First-principles data

Calculations on LiAgF₂ [R3̄m, #166] (-3% uniaxial strain along [1-100], other dimensions held) with PBE yield an electron band mass of 1.05 m0.
With r²SCAN, we obtain for K₂Na₂H₄SeS₃ [Cm, #8] (+2.25% shear strain between [100] and [010]) an electron band mass of 0.37 m0.
Calculations on ordered Sn₀.₂₅Ge₀.₇₅S₀.₂₅Se₀.₇₅ [Pm, #6] (+3% uniaxial strain along [001], other dimensions held) with LDA yield an electron band mass of 0.26 m0.
Calculations on zirconium tetrachloride (ZrCl₄) [P2/c, #13] (+2.4% shear strain between [001] and [010]) with LDA yield an electron band mass of 2.21 m0.
With PBEsol, we obtain for alpha-LiH2N [I-4] (+2.25% shear strain between [001] and [110]) an electron band mass of 0.55 m0.
With PBEsol, we obtain for SnSi2O6 [C222] an electron band mass of 0.61 m0.
Calculations on GaAlN2 [R3m] (+3% biaxial strain in the (0001) plane) with PBE yield an electron band mass of 0.19 m0.
With GFN1-xTB (tight binding), we obtain for GeSi5N8 [Pm] (+3% biaxial strain in the (001) plane, other dimensions held) an electron band mass of 0.97 m0.
With GLLB-SC, we obtain for ordered Sc₀.₂₅In₀.₅Ga₀.₂₅N [P3m1, #156] (-2.4% biaxial strain in the (0001) plane) an electron band mass of 0.19 m0.
With PBE, we obtain for Zn2HfSnO6 [R3] (+1.6% biaxial strain in the (10-10) plane) an electron band mass of 0.29 m0.
With r²SCAN, we obtain for NaY2FeO6 [R-3] (+3% uniaxial strain along [0001]) an electron band mass of 2.01 m0.
With PBEsol, we obtain for TiSi2GeO8 [P-1] (at 8 GPa) (remark: doubtful) an electron band mass of 2.00 m0.
With PBEsol, we obtain for ordered Ge₀.₂₅Si₀.₇₅ [Cm, #8] (+1.5% uniaxial strain along [100], other dimensions held) an electron band mass of 0.27 m0.
With PBEsol, we obtain for GaAl₂N₃ [Cm, #8] (-0.75% biaxial strain in the (010) plane) an electron band mass of 0.27 m0.
Calculations on GaZnInO₄ [R3m, #160] (at 7.5 GPa) with PBEsol yield an electron band mass of 0.21 m0. Measurements on GaZnInO4 (amorphous) at ambient pressure find an electron mass of 0.34 m_e.
With PBE, we obtain for Ba₄PbHf₅O₁₅ [P4/mmm, #123] (on the lattice of Ba4PbTi5O15) an electron band mass of 0.48 m0.
Calculations on Na₂AgBi₃S₆ [C2/m, #12] (+1% biaxial strain in the (001) plane, other dimensions held) with PBE yield an electron band mass of 0.24 m0.
Calculations on ordered Sc₀.₅In₀.₅N [P3m1, #156] with PBE yield an electron band mass of 0.20 m0.
Calculations on MoSeTe [P6₃mc, #186] with PBE+D3(BJ) yield an electron band mass of 0.48 m0.
Calculations on Mg2GeO4 [Fd-3m] with MS2 yield an electron band mass of 0.32 m0.
Calculations on Li2IBr [P4/mmm] with LDA yield an electron band mass of 0.31 m0.
Calculations on magnesium diselenite (MgSe₂O₅) [C2/c, #15] with PBE+D3(BJ) yield an electron band mass of 1.67 m0.
Calculations on ordered Hf₀.₇₅Ti₀.₂₅O₂ [I4̄2m, #121] (-2.4% uniaxial strain along [110]) with PBE (remark: doubtful) yield an electron band mass of 2.74 m0.
With PBEsol, we obtain for ordered Cd₀.₄Zn₀.₆S₀.₈Se₀.₂ [R3m, #160] an electron band mass of 0.12 m0.
With GFN1-xTB (tight binding), we obtain for ordered Ge₀.₁₂₅Si₀.₈₇₅C [P3m1, #156] (-2.25% uniaxial strain along [0001]) an electron band mass of 0.55 m0.
Calculations on NaLi₂F₃ [P2/m, #10] with LDA yield an electron band mass of 0.73 m0.
Calculations on ordered Ba₀.₅Sr₀.₅TiO₃ [P4/mmm, #123] (-0.75% uniaxial strain along [001]) with PBE yield an electron band mass of 0.59 m0.
With LDA, we obtain for a nanosheet of Sc₂Se₂Te (+3.6% biaxial strain in its plane) an electron band mass of 0.99 m0.
With PBEsol, we obtain for Li₂NbBiO₆ [R3, #146] (-1.5% biaxial strain in the (0001) plane) an electron band mass of 0.60 m0.
With LDA, we obtain for titanium orthosilicate (TiSiO₄) [P4̄2₁m, #113] an electron band mass of 1.95 m0.
Calculations on GaAlO3 [Pmn21] (-0.5% biaxial strain in the (001) plane) with LDA yield an electron band mass of 0.39 m0.
Calculations on BiSbSe₃ [Cc, #9] (+2% biaxial strain in the (100) plane, other dimensions held) with PBE yield an electron band mass of 0.25 m0.